| crystal | symmetry | theory | result |
|---|---|---|---|
| Y7N3Te6 | P-31m | r2SCAN+rVV10 | bulk modulus 59 GPa |
| Al2MgSb4I8 | P-3m1, no. 164 | r2SCAN+rVV10 | volume 37.3 Å³ per atom |